DFT results

- beta-Ga2O3, Ir atom occupying a Ga lattice site, most stable geometry for each charge state: DD-r2SCAN (remark: the supercell may bias an open shell's anisotropy; not checked against measurements) dΔE_f/dε for (001) in-plane biaxial strain (positive in tension), q = +1, ε_F = 0 at the VBM -46 meV/%, strain derivative of the defect formation energy under uniaxial tension along [100], charge state +1, Fermi level at the VBM 5 meV/%
- α-Al2O3, pair made of a Mg atom occupying an Al lattice site and a C atom occupying an O lattice site, most stable geometry for each charge state: r²SCAN (remark: the supercell may bias an open shell's anisotropy; not checked against measurements) formation energy sensitivity to equibiaxial tensile strain in the (001) plane for the defect with charge 0, ∂E_form/∂ε -289 meV/%, dE_f/dε for uniaxial stress ∥ [100] (ε > 0 in tension, q = 0, min. over orientations) -150 meV/%, rate of change of the formation energy with uniaxial-stress tensile strain along [100], q = 0, highest value over orientations -75 meV/%
- alpha-quartz SiO2 in P3221, Zr on Si's site next to interstitial Cu, in its lowest form at each charge: r²SCAN (remark: the supercell may bias an open shell's anisotropy; not checked against measurements) dΔE_f/dε for (001) in-plane biaxial strain (positive in tension), q = +2, ε_F = 0 at the VBM -95 meV/%, strain derivative of the defect formation energy for uniaxial stress along [100] (tensile strain positive), charge state +2, E_F at the VBM, minimum over defect orientations -142 meV/%, max. dE_f/dε over orientations (uniaxial stress ∥ [100], tensile ε > 0, q = +2, E_F = E_VBM) 38 meV/%
- B1 MgO, pair made of a Na atom occupying a Mg lattice site and a N atom occupying an O lattice site, most stable geometry for each charge state: DD-r2SCAN (remark: the supercell may bias an open shell's anisotropy; not checked against measurements) (dE_f/dε_∥)_min over orientations, (001) biaxial strain, tension positive, q = -1, E_F = E_VBM -139 meV/%, maximum dE_f/dε over defect orientations for biaxial tensile strain in the (001) plane, q = -1, E_F at the VBM -128 meV/%, strain derivative of the defect formation energy for uniaxial stress along [110] (tensile strain positive), charge state -1, E_F at the VBM, minimum over defect orientations -65 meV/%, max. dE_f/dε over orientations (uniaxial stress ∥ [110], tensile ε > 0, q = -1, E_F = E_VBM) -60 meV/%
- rhombohedral LaAlO3 in R-3c, Fe on Al's site, in its lowest form at each charge: HSE06 (remark: rough, as the host's stress is far from linear; the spin is unsure; the supercell may bias an open shell's anisotropy; not checked against measurements) dΔE_f/dε for (001) in-plane biaxial strain (positive in tension), q = +1, ε_F = 0 at the VBM -4 meV/%, strain derivative of the defect formation energy for uniaxial stress along [100] (tensile strain positive), charge state +1, E_F at the VBM, minimum over defect orientations -4 meV/%, max. dE_f/dε over orientations (uniaxial stress ∥ [100], tensile ε > 0, q = +1, E_F = E_VBM) 2 meV/%
- baddeleyite-type HfO2, pair made of a Nb atom occupying a Hf lattice site and a N atom occupying an O lattice site, most stable geometry for each charge state: r²SCAN (remark: the supercell may bias an open shell's anisotropy; not checked against measurements) dΔE_f/dε for (001) in-plane biaxial strain (positive in tension), q = -1, ε_F = 0 at the VBM -37 meV/%, strain derivative of the defect formation energy under uniaxial tension along [100], charge state -1, Fermi level at the VBM -55 meV/%
- monoclinic ZrO2 in P2_1/c, pair made of a N atom occupying an O lattice site and a Mg atom occupying a Zr lattice site, most stable geometry for each charge state: r²SCAN (remark: the supercell may bias an open shell's anisotropy; not checked against measurements) dΔE_f/dε for (001) in-plane biaxial strain (positive in tension), q = +2, ε_F = 0 at the VBM -81 meV/%, strain derivative of the defect formation energy under uniaxial tension along [100], charge state +2, Fermi level at the VBM -15 meV/%
- beta-Si3N4, Fe atom occupying a Si lattice site, most stable geometry for each charge state: HSE06 (remark: the supercell may bias an open shell's anisotropy; not checked against measurements) dΔE_f/dε for (001) in-plane biaxial strain (positive in tension), q = -2, ε_F = 0 at the VBM -215 meV/%, strain derivative of the defect formation energy for uniaxial stress along [100] (tensile strain positive), charge state -2, E_F at the VBM, minimum over defect orientations -96 meV/%, max. dE_f/dε over orientations (uniaxial stress ∥ [100], tensile ε > 0, q = -2, E_F = E_VBM) -29 meV/%
- HfSiO4 in I41/amd, La on Hf's site next to Si on Hf's site, in its lowest form at each charge: HSE06 (remark: the supercell may bias an open shell's anisotropy; not checked against measurements) dΔE_f/dε for (001) in-plane biaxial strain (positive in tension), q = -2, ε_F = 0 at the VBM -435 meV/%, strain derivative of the defect formation energy for uniaxial stress along [100] (tensile strain positive), charge state -2, E_F at the VBM, minimum over defect orientations -208 meV/%, max. dE_f/dε over orientations (uniaxial stress ∥ [100], tensile ε > 0, q = -2, E_F = E_VBM) -206 meV/%
- cassiterite (SnO2), vanadium atom occupying a Sn lattice site, most stable geometry for each charge state: DD-r2SCAN (remark: the supercell may bias an open shell's anisotropy; not checked against measurements) formation energy sensitivity to equibiaxial tensile strain in the (001) plane for the defect with charge 0, ∂E_form/∂ε 114 meV/%, strain derivative of the defect formation energy under uniaxial tension along [100], charge state 0 23 meV/%
- zircon (ZrSiO4), pair made of an Y atom occupying a Zr lattice site and a La atom occupying a Zr lattice site, most stable geometry for each charge state: DD-r2SCAN (remark: the supercell may bias an open shell's anisotropy; not checked against measurements) dΔE_f/dε for (001) in-plane biaxial strain (positive in tension), q = +1, ε_F = 0 at the VBM -473 meV/%, strain derivative of the defect formation energy for uniaxial stress along [100] (tensile strain positive), charge state +1, E_F at the VBM, minimum over defect orientations -233 meV/%, max. dE_f/dε over orientations (uniaxial stress ∥ [100], tensile ε > 0, q = +1, E_F = E_VBM) -217 meV/%